DFT results

| Compound | Space group | Theory | Hydrostatic piezoelectric coefficient [pC/N] | Least principal strain coefficient in a field along the polar axis [pC/N] | Largest piezoelectric shear coefficient [pC/N] | Largest coupling of a shear thickness vibration [%] |
|---|---|---|---|---|---|---|
| rhombohedral KNa₂AlF₆ | R3 | r2SCAN | 5.1 | 0.6 | 14.3 | 7.5 |
| wurtzite lanthanum mononitride | P6₃mc | r2SCAN | 24.1 | -29.4 | 86.9 | 31.8 |